Computed values

With rigid-ion Morse (force field), we obtain for MgGeO3 (Cm, monoclinic) (uniaxial strain ∥ [100]: -0.5%) an elastic strain energy of 0.111 meV per atom and a uniaxial stress (+ tensile, − compressive) of -0.656 GPa.